Computed values

NaSn$_2$As$_2$ (R$\bar{3}$m), external pressure of 3 GPa
functional: PBEsol
ΔV/V: -6.657 %

Hf$_2$ZrSe$_6$, isolated sheet, in-plane strain: +3%, biaxial
functional: PBEsol
calculated smallest valence-to-conduction band gap at the same k-point: 1.324 eV

Pt$_4$Zn$_3$Sn$_3$ (P2/m)
functional: SCAN
remark: doubtful: it includes the strain energy of another functional's geometry
formation energy from the elements: -0.48 eV per atom

CrMnAs$_2$ (Pnnm)
functional: r2SCAN
remark: doubtful: it includes the strain energy of another functional's geometry
formation energy from the elements: -0.36 eV per atom

Ga$_4$Al$_3$As$_7$ (R3m), ordered R3m structure with 43% unlike-atom pairs
functional: PBEsol
atomic volume: 22.8 Å³/atom

Be$_2$YNbSi$_2$ (P$\bar{3}$m1), -2% biaxial strain parallel to (0001)
functional: PBEsol
electronic DOS in a window of about ±0.2 eV centered on the Fermi energy: 0.201 states/eV per atom
E(ε) − E(0): 11.88 meV atom⁻¹
mean in-plane stress σ$_∥$ (positive = tensile): -6.454 GPa

Pb$_2$NCl (P$\bar{4}$m2)
functional: r2SCAN
electronic DOS in a window of about ±0.2 eV centered on the Fermi energy: 0.417 states/eV per atom
Fermi velocity averaged over the Fermi surface: 3.658 10⁵ m/s

BaPbNb$_2$O$_6$ (Fm$\bar{3}$m)
functional: WC
electronic DOS in a window of about ±0.2 eV centered on the Fermi energy: 0.318 states/eV per atom

SrCaSi (Pnma), -1% biaxial strain parallel to (001)
functional: PBEsol
remark: doubtful: the gap is so narrow that the bands may be inverted
harmonic average of the effective mass of holes over crystal directions: 0.295 m₀

ZnLa$_2$P$_2$Te (P$\bar{6}$m2), -0.75% biaxial strain parallel to (0001)
functional: PBE
ε$_{zz}$ (z normal to the (0001) plane): 0.623 %

rock-salt BaTe (Fm$\bar{3}$m)
functional: r2SCAN
calculated smallest valence-to-conduction band gap at the same k-point: 2.338 eV

SiGe$_5$N$_8$ (Pm), +3% (001) biaxial strain, out-of-plane dimension fixed
functional: PBEsol+D3(BJ)
calculated smallest valence-to-conduction band gap at the same k-point: 1.857 eV

Cd$_4$HgSe$_5$ (Imm2)
functional: LDA
calculated smallest valence-to-conduction band gap at the same k-point: 0.197 eV

ScGaO$_3$ (Cm)
functional: r2SCAN
formation energy from the elements: -2.88 eV per atom

YNi2B2C (I4/mmm)
functional: PBE
formation energy from the elements: -0.55 eV per atom

RuCoPtSi$_6$ (Cmcm)
functional: PBEsol
calculated bandgap: 0.00 eV